Computed values

## tin antimonide (SnSb) (P4/mmm)
DFT (PBE) results
remark: doubtful
mean Fermi velocity: 11.35 10⁵ m/s

## calcium aluminum hafnium oxide (CaAl₂HfO₆) (P4/mmm)
DFT (PBEsol) results
remark: doubtful
hole mass (harmonic mean over directions): 0.790 m_e

## hafnium titanium vanadium oxide (Hf₂TiVO₈) (C2/m), -2.4% (001) biaxial strain
DFT (PBEsol) results
volume: 11.0 Å³/atom

## cesium hexabromoselenate(IV) (Cs₂SeBr₆) (Fm-3m), +1% (001) biaxial strain
DFT (PBEsol) results
lowest optical phonon at the zone centre (negative if imaginary): 34.88 cm⁻¹
mean electronic relative permittivity: 4.429
long-wavelength refractive index (mean over directions): 2.104
birefringence (extraordinary less ordinary index): 0.006